Ge5S2Se3 (space group R-3m) | PBE | crystallographic density Dx: 5.101 g/cc | mean nearest-neighbour distance: 2.779 Å | a-axis lattice constant: 3.940 Å | lattice parameter c: 48.25 Å | average distance from the Ge site to its 6 nearest neighbors: 2.786 Å
BrCs2IO6 (space group Cm), under biaxial strain of -2% in the (001) plane | PBE0@PBE | calculated minimum vertical band gap: 5.045 eV
Zr2WC (space group P63/mmc) | PBEsol | average volume per atom: 16.0 Å³ per atom
SC16 BrCu | LAK | calculated VBM–CBM gap: 0.99 eV; vs experiment: BrCu (F-43m): band gap = 3.0 eV (approximate)
alpha-BMo, +2% strain along [110], no Poisson relaxation | PBEsol | mean nearest-neighbour distance: 2.090 Å | shortest center-to-vertex distance in the Mo coordination polyhedron: 2.303 Å | longest Mo–X distance (X = first-shell neighbor): 2.495 Å
MoS8W3 (space group P-6m2), biaxially strained by -4.5% in the (0001) plane, cell otherwise fixed | PBE+D3(BJ) | εs: 12.4
Mo2S3Te (space group Cm) | LDA (remark: doubtful) | average electron effective mass: 0.56 m_0
SSeZr (space group P3m1), with the lattice vectors of SnSSe | PBE+D3(BJ) | min. optical phonon freq. at Γ (imag. as negative): 113.4 cm^-1